Simulation summary

crystal; space group; system; theory; remark; result
Na2HgGeO4; No. 7; -; r2SCAN meta-GGA; -; total magnetic moment per atom 0.00 μB per atom
BaTbMgFeO5; No. 99; -; HSE06 hybrid DFT; 4f moments left out; total magnetic moment per atom 0.00 μB per atom
Ba2As2O7; No. 15; carriers: electrons; HSE06 hybrid DFT; -; "smallest principal electron effective mass (HSE06) 0.39 m_0; me* (HSE06, heaviest direction) 0.53 m_0; assured m*_DOS,e (HSE06) 0.46 m_0; electron complexity factor (HSE06) 1; assured electron complexity factor (HSE06) 1; minimum vertical separation between the two lowest conduction bands near the CBM (HSE06) 1.15 eV"
La7YO12; C2/c; (11-1) surface; r2SCAN meta-GGA; -; surface energy per unit area 0.76 J/m2
SrMgCdP2; No. 8; -; DFT (PBEsol); -; cell volume per atom 22.9 Å^3/atom
Cd5SeS4; No. 87; -; HSE06 hybrid DFT; -; calculated bandgap 0.99 eV
Zr4NbC5; I4/mmm; -; r2SCAN meta-GGA; -; total magnetic moment per atom 0.00 μB per atom
Mg3TeO6; Pna21; -; r2SCAN meta-GGA; -; bulk modulus B 135 GPa
Ru3IrTe6Se2; No. 148; -; r2SCAN meta-GGA; -; total magnetic moment per atom 0.00 μB per atom
(010) PdTaO4 surface; No. 65; -; r2SCAN meta-GGA; -; surface energy per unit area 0.33 J/m2
RbV4O10; C2/m; -; r2SCAN meta-GGA; -; "modulus of rigidity 34 GPa; modulus of elasticity 87 GPa"
Co2Pd2Pt; No. 139; -; r2SCAN meta-GGA; -; calculated bandgap 0.00 eV